Computed values

amorphous 4:1:1 indium-gallium-zinc oxide, O atom (bonded to 2 In and 2 Ga; 3.54 Å from the defect) at an O vacancy holding one H (charge -1; as H on metal; the missing O was bonded to 4 In; nearest metals In at 1.8 Å, In at 2.1 Å, In at 2.5 Å, In at 2.5 Å and Ga at 3.4 Å) / HSE06 on r2SCAN geometries (remark: such values missed their lab check; a learned potential made the glass; it may ionize in a larger cell; metals trap two of the electrons, and in HSE06 such forms are almost never as stable as charge +1) / ¹⁷O C_Q: 4.89 MHz